DFT results

WC predicts that BaMgLaBiO5 (Imm2, #44) (remark: doubtful: it includes the strain energy of another functional's geometry) has an enthalpy of mixing ΔH_mix from the Immm end members BaMgLa2O5 and BaMgBi2O5 of -8.554 meV per atom.